Calculated properties

Q: What does transition-state theory on HSE06-D3(BJ)//r2SCAN+rVV10 give for the reaction O-H* + RuCp2 → O-Ru(C5H5)* + CpH (RuCp2 = bis(cyclopentadienyl)ruthenium) at a full inhibitor layer of (dimethylamino)trimethylsilane (bound by SiMe3(NMe2) + H* → SiC3H9* + C2H7N; 0.7 per nm²) on methylated amorphous SiO2 with 2.8 × 10¹⁴ Si-CH3/cm² and 1.4 × 10¹⁴ OH/cm² (SiOCH model) (1.45 nm² cell, gas at 10 Pa) (remark: not checked against measurements; one patch of a glass that a learned potential made; the slab may have a lower form; with estimated vibrations)?
A: The base-10 logarithm of the per-site net rate in s⁻¹ at 150 °C, assuming no competing reactions is -25.9, the base-10 logarithm of the per-site net rate in s⁻¹ at 250 °C, assuming no competing reactions is -20.2 and the base-10 logarithm of the per-site net rate in s⁻¹ at 350 °C, assuming no competing reactions is -16.7.